First-principles data

[r2SCAN+rVV10] InAlSeS₂ (Cmc2₁, #36): electron effective mass = 0.33 electron masses
[r2SCAN+rVV10] alumohydrocalcite (CaAl₂(CO₃)₂(OH)₄·4H₂O): electron effective mass = 0.70 electron masses
[r2SCAN+rVV10] RbMgAsCl₆ (P312, #149): electron effective mass = 1.90 electron masses
[r2SCAN] BaCu₂H₄ (Cc, #9): electron effective mass = 0.65 electron masses